Ta₃ReS₆Se₂ (space group Imm2, No. 44)
functional: r2SCAN+D3(BJ)
longest distance from Ta to its first shell of neighbours: 2.571 Å

Zr₂CrWTa₄C₈ (space group P-1, No. 2), -3% isotropic strain within the (001) plane
functional: r²SCAN
longest distance from Ta to its first shell of neighbours: 2.347 Å
strain normal to the (001) plane: 2.056 %

TaNb₂Co₂Al₇ (space group Cm, No. 8), [010] axis strained uniaxially by -1.5%
functional: r²SCAN
longest distance from Ta to its first shell of neighbours: 2.881 Å
mean transverse strain: 0.275 %

TaRhCoPt (space group Pmmm, No. 47), [001] axis strained uniaxially by +0.5%
functional: PBEsol
longest distance from Ta to its first shell of neighbours: 2.722 Å
mean transverse strain: -0.162 %

Hf3Ta3Si4 (space group Amm2), -2% uniaxial strain along [100]
functional: r²SCAN
longest distance from Ta to its first shell of neighbours: 2.711 Å
mean transverse strain: 0.568 %

Cr3Hf2Ta3C8 (space group P2/m), +4.5% uniaxial strain along [001]
functional: PBEsol
longest distance from Ta to its first shell of neighbours: 2.238 Å
mean transverse strain: -1.030 %

ordered Ta₁.₅Nb₁.₅W (space group Imm2, No. 44)
functional: r²SCAN
longest distance from Ta to its first shell of neighbours: 3.343 Å

LaLu₂TaO₇ (space group Cmcm, No. 63), +0.75% isotropic strain within the (001) plane
functional: r²SCAN
longest distance from Ta to its first shell of neighbours: 1.998 Å
strain normal to the (001) plane: -0.493 %